MgScAg4 in F-43m was studied in HSE06 hybrid DFT, where its maximum zone-centre phonon frequency ω_max of the modelled cell equals 251.2 cm-1, its polycrystalline Poisson's ratio ν (Hill average) equals 0.302, its polycrystalline longitudinal sound velocity equals 4.287 km/s, its polycrystalline shear wave velocity equals 2.284 km/s and its θ_D from the mean sound velocity equals 281.8 K.
ordered In0.25Ga0.75Te0.75Se0.25 in P3m1 was studied in r²SCAN+D3(BJ), where its unit-cell edge length a equals 4.059 Å, its c lattice constant equals 16.98 Å, its calculated density equals 5.386 g cm⁻³, its average nearest-neighbour interatomic distance equals 2.588 Å, its smallest first-neighbour distance of selenium equals 2.652 Å and its longest Se–neighbour distance in the first coordination sphere equals 2.652 Å.
Ti4IrAg in P4/mmm was studied in GGA-PBEsol, where its DOS near E_F (about ±0.2 eV) equals 0.533 states/eV per atom.
Within PET-MAD-S 1.6 (machine-learned potential), Cu3AlS4 in I-42m (+0.75% uniaxial strain along [001]) (remark: without LO-TO splitting) is found to have an ω_max(Γ) of 428 cm-1.
Cd3Ga3Sb3SeS2 in Cm was studied in r²SCAN+rVV10+SOC, where its calculated min. direct gap equals 0.368 eV.
BeCdHgSe3 in Cm was studied in GGA-PBEsol, where its electron effective mass equals 0.07 m_0.
LaMg4Ge3 in P4/mmm was studied in r2SCAN meta-GGA, where its DOS near E_F (about ±0.2 eV) equals 0.326 states/eV per atom, its isotropic shear modulus μ (Hill approximation) equals 34.60 GPa, its VRH-averaged elastic modulus E equals 87.37 GPa, its C11 equals 125.0 GPa, its C12 equals 21.89 GPa and its C13 equals 39.39 GPa.
SnAgIn in P4/nmm was studied in GGA-PBEsol, where its cell volume per atom equals 22.3 Å^3/atom.